Calculated properties

Cl on O's site next to F on O's site in monoclinic ZrO2 (space group P21/c) (charge +1, spin 1/2, on the O site with 3 Zr at a mean 2.09 Å and the O site with 3 Zr at a mean 2.09 Å, about C1 symmetry, nucleus: Cl with 3 Zr at 2.45 to 2.64 Å, 1 F at 2.61 Å and 3 O at 2.69 to 2.79 Å, part of the defect, 2.45 Å from the atom with the most spin) was studied in DD-PBE0 on HSE06 geometries (remark: the isotropic part lacks core polarization), where its ³⁵Cl isotropic HFCC equals -2.46 MHz and its A_aniso(³⁵Cl) (A∥ = A_iso + 2A_aniso) equals 0.99 MHz.